Calculated properties

| compound | case | theory | remark | highest-frequency Γ mode without LO–TO splitting [cm^-1] |
|---|---|---|---|---|
| half-Heusler MgPtSb | (110) in-plane biaxial strain of +1% | PET-OMat-S (machine-learned potential) | without LO-TO splitting | 226 |